Calculations on a (110) slab of lithium calcium cobalt hydride (LiCaCoH6) (F-43m) (4.7 Å film) with r2SCAN meta-GGA yield an IP of 5.0 eV.

With LAK, we obtain for the (010) surface of Ge6TeSe5 (Cm) (17.8 Å film) an IP of 4.9 eV.

Calculations on a neutral missing selenium atom (site 2 of 3) in a sheet of In4S2Se3Te (20-atom cell) with GGA-PBEsol (remark: doubtful) yield an IP of 5.9 eV.

Calculations on an isolated sheet of ZrNCl (zirconium nitride chloride) with optB88-vdW yield an IP of 6.6 eV.

Calculations on a (100) slab of rubidium magnesium silver telluride (RbMgAgTe2) (I-4m2) (13.4 Å film) with DFT-LDA yield an IP of 4.6 eV.

With GGA-PBEsol, we obtain for a (11-20) slab of AsGa2N (R3m) (3.6 Å film) an IP of 5.5 eV.

Calculations on the (010) surface of CsVCl6 (C2/m) (13.8 Å film) with HSE03 yield an IP of 7.8 eV.

With HISS, we obtain for a (110) slab of hafnium titanium selenide (HfTiSe4) (Imma) (12.9 Å film) an IP of 6.1 eV.

With HISS+SOC, we obtain for the (110) surface of CsKSiH6 (F-43m) (11.4 Å film) an IP of 5.3 eV.

Calculations on the (110) surface of Mg2TaN3 (C2/c) (14.9 Å film) with HSEsol yield an IP of 4.9 eV.

With r2SCAN meta-GGA, we obtain for the (010) surface of Na3SbCo2O6 (C2/m) (9.1 Å film) an IP of 3.8 eV.

With HSE06 hybrid DFT, we obtain for a (10-10) slab of cesium strontium manganese bromide (Cs2SrMnBr6) (P-3m1) (13.3 Å film) an IP of 6.2 eV.

With TASK, we obtain for the (100) surface of AlBN2 (P-4m2) (7.0 Å film) an IP of 5.5 eV.

Calculations on a sheet of HfZrSnSe6 with HSE06 hybrid DFT yield an IP of 6.4 eV.

Calculations on a (100) slab of Zn2SiO4 (zinc silicate) (I-42m) (7.1 Å film) with HSE06 hybrid DFT yield an IP of 8.9 eV.

Calculations on a (100) slab of AuBr4Cl2CuRb2 (I4/mmm) (11.1 Å film) with GGA-PBEsol yield an IP of 5.9 eV.